Simulation summary

crystal  system  method  remark  ε(0/-1) − E_VBM, Al0.25Ga0.75N [eV]
an N vacancy near the interface of Si3N4 on the polar faces of Al0.25Ga0.75N  1.4 Å into the amorphous Si3N4 from interface 2, the N face, (000-1), of Al0.25Ga0.75N against Si3N4, at a site bonded to 3 Si  r2SCAN meta-GGA  one site in one model; a metastable level in HSE06; not converged with the cell's size; the same calculation in HSE06 missed its lab check  1.85
H_i near the Al2O3/Al0.25Ga0.75N(0001) interface  Ga-face (0001) Al0.25Ga0.75N against a-Al2O3, interface 1, 2.4 Å into the amorphous side, neighbours 1 O (charge +1) or 3 Al (charge -1)  TASK  one site in one model; a metastable level in HSE06; the same calculation in HSE06 missed its lab check  0.84